{"compound": "the aqueous conversion of [Ce(H2PO4)(OH)(H2O)6]²⁺ (dodecahedral, singlet, ligand bound by 1 phosphoryl O, protonated at phosphoryl O ×2) to [Ce(H2PO4)(OH)(H2O)5]²⁺ (square antiprismatic, singlet, ligand bound by 2 phosphoryl O, protonated at phosphoryl O ×2)", "system": "balanced by liquid water; ligand, in any protonation state: phosphate", "method": "LC-ωPBE-D3(BJ)/SMD//B3LYP-D4 with no outer waters", "remark": "not checked against measurements", "standard Gibbs energy change at 25 °C [kJ/mol]": -1.5}
{"compound": "Pt in place of one W atom 1.2 Å below the Si-terminated tetragonal WSi2(112) surface", "method": "rev-vdW-DF2", "height of Pt above the clean surface's top atoms [Å]": -1.39, "displacement of Pt from the lattice site [Å]": 0.20, "distance from Pt to the nearest Si [Å]": 2.51, "Bader charge of Pt [e]": -1.28, "largest displacement of a host atom [Å]": 0.29}
{"compound": "amorphous HfO2 film surface carrying 6.7 fluorine atoms per nm²", "system": "ligand transfer F* + SiHCl(CH3)2 → H* + SiFCl(CH3)2, which hands H to a top Hf atom (originally bonded to 5 F and 1 O), periodic surface cell, 1.19 nm² in area", "method": "r2SCAN+rVV10", "remark": "one patch of a glass that a learned potential made; the surface is metastable, as it has a lower form", "length of the new H-Hf bond in the product [Å]": 1.82}
{"compound": "surface step CuCl* + Si* → Cu* + SiCl* on the Cu(111) surface", "method": "r2SCAN+rVV10//rev-vdW-DF2", "remark": "the same calculation in rev-vdW-DF2 missed its lab check; the saddle is only one stage's, and another may be higher; a lower minimum lies just before the saddle; DFT didn't follow the whole path; the top lies below the separated reactants or products", "activation barrier from the separately adsorbed reactants [eV]": -0.01}